Simulation summary

When dihafnium selenide (P3̄m1) is calculated with rev-vdW-DF2, the cell volume per atom is 21 Å³ per atom. We ran r2SCAN on MoB3As5 (P3m1) and found that its E_f is -0.1 eV per atom.